compound & symmetry & case & theory & vacuum work function [eV] \\
\hline
Mg6Si2N (111) & Fm-3m & 19.5 Å thick layer & DFT (r2SCAN) & 3.96 \\